Computed values

Formula  Symmetry  System  Functional  Result
tetragonal iridium monoboride (IrB)  P4/nmm, tetragonal  (100) surface, 12.8 Å slab  HISS  calculated Eg 0.00 eV
Ti2Ta2NbRu5  P4/mmm  -  MGGAC  average DOS within approximately ±0.2 eV of the Fermi level 0.493 states/eV per atom
monoclinic Ga₃In₅P₄As₄  Cm, monoclinic  -  LMBJ  calculated Eg 1.13 eV
ZrNbNO3  P21  In substituting for Zr, 1 in 4  HSE06  lattice parameter a 5.058 Å; b lattice parameter 5.098 Å; unit-cell parameter c 5.338 Å; average distance from the dopant site to its 7 nearest neighbors 2.230 Å; relative variation of the volume per atom 1.211 %
triclinic BiTeSeCl₄  P1̄, triclinic  -  rev-vdW-DF2  ΔEf -0.77 eV atom⁻¹
tetragonal GaAg₂SrGe  I4mm, tetragonal  Cu substituting for Ag (Cu_Ag), site fraction 1/10  r2SCAN  energy of substitution 0.06 eV
rhombohedral Pb₇Se₆Te  R3̄m, rhombohedral  neutral Pb vacancy (V_Pb) (site 1 of 4), cell size N_atoms = 42  r2SCAN  mean outward NN displacement Δr around the defect 0.052 Å; max. displacement of host atoms 0.146 Å
cubic AlHfSr₂O₆  Fm3̄m, cubic  -  r2SCAN  average DOS within approximately ±0.4 eV of the Fermi level 0.504 states/eV per atom